Simulation summary

Crystal & System & Theory & Remark & Energy of the transition state less that on the clean surface, both relative to the gas [eV] \\
\hline
reaction Ru(CH2CHCHCH2)(PhEt)* → Ru(cyclo[C(CH2CH2)CHCHCHCHCH])(CH2CHCHCH2)* + H* on Ru(10-15) precovered with 11.8 H per nm² & 1.69 nm² cell, PhEt: ethylbenzene & optB88-vdW//rev-vdW-DF2 & the same calculation in rev-vdW-DF2 missed its lab check on clean surfaces' barriers; it binds differently on the clean surface & 1.96 \\
reaction MoO2(acac)2* → MoO2(acac)* + acac* on Mo(110) precovered with 11.4 Si per nm² & 1.75 nm² cell, acac: acetylacetonate & rev-vdW-DF2 & this method missed its lab check on clean surfaces' barriers; the barrier may be too high, as the path starts above the reactants' lowest state; DFT didn't follow the whole path; it binds differently on the clean surface & 3.80 \\
HCOOH* → HCOO* + H* on Ir(111) precovered with 1.9 hfac nm⁻² & 1.61 nm² cell, hfac: hexafluoroacetylacetonate & optB88-vdW//rev-vdW-DF2 & the same calculation in rev-vdW-DF2 missed its lab check on clean surfaces' barriers; the clean surface's cell may differ in width & 0.00 \\
the reaction Rh(Me-amd)(CO)2* → Rh(CH3NC(CH3)NCH2)(CO)2* + H* on Rh(111) precovered with 1.9 Me-amd per nm² & 1.57 nm² cell, Me-amd: N,N'-dimethylacetamidinate & rev-vdW-DF2 & this method missed its lab check on clean surfaces' barriers; it binds differently on the clean surface & 0.31 \\